Formula, Symmetry, Functional, Bulk modulus [GPa]
Zr6NO, R-3, PET-OMat-S (machine-learned potential), 127